DFT results

gas-phase reaction Co(iPr-amd)2 → Co(iPr-amd)(CH3) + CH3CH(CH3)NC(CH3)NCHCH3, iPr-amd: N,N'-diisopropylacetamidinate; transition-state theory on r2SCAN-D4//PBE0-D3(BJ) with Lindemann falloff (remark: the same calculation in ωB97M-V missed its lab check on main-group rates; the saddle lies below the separated products); log10 of the rate constant in s⁻¹ (300 °C, in 100 Pa of N2): -5.1
gas-phase reaction SiI3N(CH3)2 → CH3NCH2 + SiHI3; transition-state theory on PBE0-D3(BJ) with Lindemann falloff (remark: the same calculation in ωB97M-V missed its lab check on main-group rates); log10 of the rate constant in s⁻¹ (300 °C, in 100 Pa of N2): -12.9
near-surface O out-diffusion in Cu(111), 2.0 O atoms/nm², from its most stable site up to 2.15 Å deep to that on the surface; rev-vdW-DF2 + harmonic transition-state theory; log10 of the rate constant in s⁻¹ (200 °C): 11.9; log10 of the rate constant in s⁻¹ (300 °C): 12.0; log10 of the rate constant in s⁻¹ (400 °C): 12.1
amorphous HfSiO4, reaction Hf-O + HCl → Hf-Cl + H-O of one molecule with one Hf-O bond, at one 2.16 Å bond picked as typical, with the attacked Hf bonded to 7 O, and the leaving O to 1 Si and 2 Hf at angles of 91° and 137° to the bond; transition-state theory on r2SCAN+rVV10 (remark: not checked against measurements; a learned potential made the glass; may be several orders of magnitude too high; the search is unsure in glasses with a metal; rough, as the saddle's unstable mode wasn't resolved; the attacked bond doesn't fully break; no tunnelling or back reaction); log10 of the rate constant in s⁻¹ (once the molecule is beside the bond, 25 °C): 5.7; log10 of the rate per bond in s⁻¹ (in equilibrium with the gas at 1 bar, 25 °C): -2.3